| crystal | space group | functional | magnetic moment per atom [μB per atom] |
|---|---|---|---|
| AlSeBr | P21/c | r2SCAN+D4 | 0.00 |
| BaPb(OH)₆ | No. 143 | r2SCAN meta-GGA | 0.00 |
| CaYbH₄ | No. 11 | r2SCAN meta-GGA | 0.00 |
| Cs₂CdIBr₃ | No. 11 | r2SCAN meta-GGA | 0.00 |